Computed values

Within HSE12s, a two-dimensional structure of BaC2F2O6Pb2 [R-3m] (1L) is found to have a CBM depth below vacuum of 1.08 eV. The (100) surface of KAuSe [Cmcm] (9.7 Å film) was studied in GGA-PBEsol, where its CBM depth below vacuum equals 2.61 eV.